The ligand transfer F* + Al(C2H5)3 → C2H5* + AlF(C2H5)2, which hands C2H5 to a top Hf atom (originally bonded to 6 F) on HfF4(100) (1.52 nm² cell) was studied in r2SCAN+rVV10, where its net Bader charge on the reacting Hf atom at the saddle point equals 2.77 e, its net Bader charge on the reacting F atom at the saddle point equals -0.86 e, its net Bader charge on the reacting Al atom at the saddle point equals 2.39 e and its net Bader charge on the reacting C atom at the saddle point equals -0.47 e.
Within r2SCAN+rVV10, the etch step CF3I(g) → CF3 (on 1 O) + I (on 2 Hf), with the surface's O-Hf and Hf-O formed, and O-Hf and Hf-O parted (CF3I breaking its C-I bond) on pristine monoclinic HfO2(001) (surface unit cell of 1.06 nm²) (remark: the surface is metastable, as it has a lower form) is found to have a net Bader charge on the reacting Hf atom at the saddle point of 2.66 e, a net Bader charge on the reacting O atom at the saddle point of -1.15 e, a net Bader charge on the reacting C atom at the saddle point of 1.91 e and a net Bader charge on the reacting I atom at the saddle point of -0.17 e.